r²SCAN+rVV10 run on parallel bilayer of InSe with its upper layer shifted 5/12 of the cell's long diagonal from AbbA AbbA stacking, at -1% biaxial strain, sites lettered from the bottom, anions in capitals, AbbA BccB is at 1/3 (remark: not checked against measurements) finished: relative energy with respect to AbbA BccB stacking = 9.95 meV per unit cell, interlayer gap Δz between the interfacial atomic planes = 3.218 angstrom, ΔV (top vacuum − bottom vacuum) = -2.3 mV